LiSc₂BiO₆ [R3], -2.25% biaxial strain in the (0001) plane, other dimensions held
functional: r2SCAN meta-GGA
remark: doubtful: two programs disagree under PBEsol
E_strained − E_unstrained: 12.86 meV per atom

Ag3InSnBi [R3], +4.5% shear strain between [0001] and [1-100]
functional: PET-OMat-S (machine-learned potential)
remark: doubtful: the cells may differ in a second way, such as a distortion that only some of them made, so their differences needn't come from the stated change
E_strained − E_unstrained: 0.339 meV per atom
σ_shear: 0.173 GPa

CsRb₄CuSb₂ [R3̄m], +1.5% shear strain between [0001] and [1-100]
functional: r2SCAN meta-GGA
E_strained − E_unstrained: 0.046 meV per atom
σ_shear: 0.024 GPa

ordered Ge₀.₈₇₅Si₀.₁₂₅ [P4̄m2], -1.6% biaxial strain in the (001) plane
functional: Tersoff (force field)
E_strained − E_unstrained: 5.635 meV per atom
average in-plane stress (σ_xx + σ_yy)/2 (tensile > 0): -2.580 GPa

A15 Cr₃Si, +3% biaxial strain in the (001) plane, other dimensions held
functional: MACE-MPA-0 (machine-learned potential)
E_strained − E_unstrained: 33.38 meV per atom
average in-plane stress (σ_xx + σ_yy)/2 (tensile > 0): 14.50 GPa

Pd₈Sn₃ [C2/m], +4.5% uniaxial strain along [100], other dimensions held
functional: r2SCAN meta-GGA
remark: doubtful
E_strained − E_unstrained: 19.55 meV per atom

ZnY2Pd3 [P4/mmm], +1% biaxial strain in the (001) plane
functional: PET-OMat-S (machine-learned potential)
E_strained − E_unstrained: 1.177 meV per atom
average in-plane stress (σ_xx + σ_yy)/2 (tensile > 0): 0.974 GPa

Chevrel-phase Mo₃S₄, -2.25% uniaxial strain along [1-100], other dimensions held
functional: r2SCAN meta-GGA
E_strained − E_unstrained: 4.120 meV per atom
uniaxial stress σ (positive in tension): -2.873 GPa